First-principles data

When Sr24ZrTi7O40 in I-4m2 is calculated with r2SCANh, the magnetization M is 0.00 μB/atom.

We ran HSE06 hybrid DFT on triclinic BeZn$_{7}$In$_{8}$P$_{8}$S$_{8}$ in P1 and found that its magnetization M is 0.00 μB/atom.

We ran r2SCAN meta-GGA on orthorhombic indium oxide in Pnma and found that its magnetization M is 0.00 μB/atom.

When ZrVW in Imma is calculated with r2SCAN meta-GGA (remark: the magnetic order is undecided), the magnetization M is 0.00 μB/atom.

We ran r2SCAN+rVV10 on monoclinic Na$_{2}$VF$_{5}$ in P2$_{1}$/c (remark: the magnetic order is undecided) and found that its magnetization M is 0.00 μB/atom.

When hexagonal LiPdSb in P6$_{3}$/mmc is calculated with r2SCAN meta-GGA, the magnetization M is 0.00 μB/atom.

We ran r2SCAN meta-GGA on monoclinic ScNb$_{2}$O$_{6}$ in P2$_{1}$/c and found that its magnetization M is 0.11 μB/atom.

When hexagonal ZrZn$_{3}$ in P6$_{3}$/mmc is calculated with r2SCAN meta-GGA, the magnetization M is 0.00 μB/atom.